First-principles data

With a hydrogen-like model (on r2SCAN+rVV10's band mass), we obtain for C replacing N (C_N) in rhombohedral Th3AsN3 (R3m, No. 160) (remark: a hydrogen-like estimate) an acceptor level above the VBM of 0.01 eV and a deepest defect energy level (above the VBM or below the CBM, whichever is closer) of 0.01 eV.
With r2SCAN, against HSE06's band edges, we obtain for Ge replacing P (Ge_P) in beta-ZnP2 (P21/c, No. 14) an acceptor level above the VBM of 0.97 eV and a deepest defect energy level (above the VBM or below the CBM, whichever is closer) of 0.47 eV.
With r2SCAN+rVV10, against HSE06's band edges, we obtain for Bi replacing Ge (Bi_Ge) in orthorhombic GeSe2 (Fdd2, No. 43) an acceptor level above the VBM of 1.06 eV, a deepest defect energy level (above the VBM or below the CBM, whichever is closer) of 1.06 eV, a defect emission peak energy of 1.11 eV and a classical capture barrier of 1.01 eV.
Calculations on Na replacing Mg (Na_Mg) in tetragonal magnesium cadmium selenide (Mg2Cd3Se5) (I-4m2, No. 119) with r2SCAN+rVV10, against HSE06's band edges yield an acceptor level above the VBM of 0.53 eV and a deepest defect energy level (above the VBM or below the CBM, whichever is closer) of 0.53 eV.